Simulation summary

crystal  space group  case  functional  result  observed
FeCoPtNi intermetallic  No. 47  (001) plane strained biaxially by -2%  DFT (PBE)  unit cell dimension a 3.569 Å; unit cell dimension b 3.591 Å; unit cell dimension c 3.821 Å; calculated density 12.50 g/cm^3; average distance from each atom to its closest neighbor 2.532 Å; shortest Co–neighbor distance in the first coordination shell 2.532 Å  -
hafnium platinum sulfide (HfPtS4)  No. 10  (100) plane strained biaxially by -1.5%  r²SCAN+D3(BJ)  unit cell dimension a 5.851 Å; unit cell dimension b 3.535 Å; unit cell dimension c 5.838 Å; calculated density 6.904 g/cm^3; average distance from each atom to its closest neighbor 2.431 Å; shortest Hf–neighbor distance in the first coordination shell 2.517 Å  -
Mg6SnS4Te3  No. 71  (001) plane strained biaxially by +0.5%  DFT (PBEsol)  unit cell dimension a 3.907 Å; unit cell dimension b 5.772 Å; unit cell dimension c 27.59 Å; calculated density 4.140 g/cm^3; average distance from each atom to its closest neighbor 2.665 Å; shortest Mg–neighbor distance in the first coordination shell 2.557 Å  -
δ′-niobium mononitride  No. 194  -  DFT (r2SCAN)  unit cell dimension a 2.969 Å; unit cell dimension c 5.582 Å; calculated density 8.332 g/cm^3; average distance from each atom to its closest neighbor 2.210 Å; shortest N–neighbor distance in the first coordination shell 2.210 Å; longest N–neighbour distance in the first coordination sphere 2.210 Å  a = 2.97, c = 5.55 Å (δ'); NbN (δ, cubic, Fm-3m): density 8.3 g/cm³
titanium niobium carbide (TiNbC2)  No. 166  -  DFT (r2SCAN)  unit cell dimension a 3.121 Å; unit cell dimension c 15.26 Å; calculated density 6.380 g/cm^3; average distance from each atom to its closest neighbor 2.197 Å; shortest C–neighbor distance in the first coordination shell 2.190 Å; longest C–neighbour distance in the first coordination sphere 2.221 Å  -
zirconium tantalum carbide (ZrTa4C5)  No. 166  (0001) plane strained biaxially by -1%  DFT (PBE)  unit cell dimension a 3.163 Å; unit cell dimension c 39.46 Å; calculated density 12.75 g/cm^3; average distance from each atom to its closest neighbor 2.239 Å; shortest Zr–neighbor distance in the first coordination shell 2.314 Å; longest Zr–neighbour distance in the first coordination sphere 2.314 Å  -
W2GeSi3  No. 65  under 5 GPa pressure  DFT (PBEsol)  unit cell dimension a 4.533 Å; unit cell dimension b 7.856 Å; unit cell dimension c 9.068 Å; calculated density 10.79 g/cm^3; average distance from each atom to its closest neighbor 2.589 Å; shortest Si–neighbor distance in the first coordination shell 2.578 Å  -
Ru4PtCu4Al3  Cm  +1% biaxial strain in the (001) plane  DFT (PBE)  unit cell dimension a 8.271 Å; unit cell dimension b 4.821 Å; unit cell dimension c 8.425 Å; calculated density 9.472 g/cm^3; average distance from each atom to its closest neighbor 2.437 Å; shortest Pt–neighbor distance in the first coordination shell 2.392 Å  -
hafnium zirconium titanium nitride (Hf2Zr2TiN5)  No. 71  (010) plane strained biaxially by -3%  DFT (PBEsol)  unit cell dimension a 3.066 Å; unit cell dimension b 4.532 Å; unit cell dimension c 15.34 Å; calculated density 10.24 g/cm^3; average distance from each atom to its closest neighbor 2.150 Å; shortest Ti–neighbor distance in the first coordination shell 2.121 Å  -
silver copper iron oxide (AgCuFeO2)  No. 62  -  PBE+U  unit cell dimension a 8.544 Å; unit cell dimension b 3.057 Å; unit cell dimension c 10.27 Å  -
Al2TeS  Fmmm  at 3 GPa  DFT (r2SCAN)  unit cell dimension a 6.191 Å; unit cell dimension b 10.78 Å; unit cell dimension c 11.19 Å; calculated density 3.800 g/cm^3; average distance from each atom to its closest neighbor 2.548 Å; shortest S–neighbor distance in the first coordination shell 2.246 Å  -
indium manganese gallium oxide (In2Mn2Ga2O9)  No. 55  -  PBE+U  unit cell dimension a 7.708 Å; unit cell dimension b 7.898 Å; unit cell dimension c 5.979 Å  -